Computed values

With DFT-LDA, we obtain for orthorhombic ruthenium diboride a mean density of states in a window of roughly ±0.2 eV centred on E_F of 0.217 states/eV per atom.
With GGA-PBEsol, we obtain for the (100) surface of CuTiGe (Cmcm) (5.6 Å film) a mean density of states in a window of roughly ±0.2 eV centred on E_F of 0.822 states/eV per atom.
Calculations on Rh3Si2 (P-3m1) with GGA-PBEsol yield a mean density of states in a window of roughly ±0.2 eV centred on E_F of 0.237 states/eV per atom.
Calculations on the TiVC2 (110) surface (P4/mmm) (film 8.4 angstroms in thickness) with GGA-PBE yield a mean density of states in a window of roughly ±0.2 eV centred on E_F of 0.328 states/eV per atom.
Calculations on the YCoC2 (010) surface (Amm2) (film 11.3 angstroms in thickness) with r2SCAN meta-GGA yield a mean density of states in a window of roughly ±0.2 eV centred on E_F of 0.332 states/eV per atom.
Calculations on the (001) surface of ZnAl2 (Immm) (16.9 Å film) with PBE+D3 yield a mean density of states in a window of roughly ±0.2 eV centred on E_F of 0.370 states/eV per atom.
With PBE+D3(BJ), we obtain for a sheet of TaPbPCl (P3m1) (number of layers: 3) a mean density of states in a window of roughly ±0.2 eV centred on E_F of 0.353 states/eV per atom.
With GGA-PBE, we obtain for the HgLi3 (110) surface (Fm-3m) (film 4.6 angstroms in thickness) a mean density of states in a window of roughly ±0.2 eV centred on E_F of 0.554 states/eV per atom.
With r2SCAN meta-GGA, we obtain for the Au2InGa2 (0001) surface (P6_3/mmc) (film 13.2 angstroms in thickness) (remark: doubtful) a mean density of states in a window of roughly ±0.2 eV centred on E_F of 0.395 states/eV per atom.
Calculations on Ga3SbS4 (I4/mmm) with GGA-PBEsol (remark: doubtful) yield a mean density of states in a window of roughly ±0.2 eV centred on E_F of 0.458 states/eV per atom.
With WC, we obtain for the TaWMo (010) surface (Amm2) (film 9.0 angstroms in thickness) (remark: doubtful: the k-mesh, or the interpolation on it, may be too coarse) a mean density of states in a window of roughly ±0.2 eV centred on E_F of 0.695 states/eV per atom.
Calculations on the (001) face of FeSb2 (iron diantimonide) (Pnnm) (film 6.2 angstroms in thickness) with GGA-PBEsol (remark: doubtful) yield a mean density of states in a window of roughly ±0.2 eV centred on E_F of 0.913 states/eV per atom.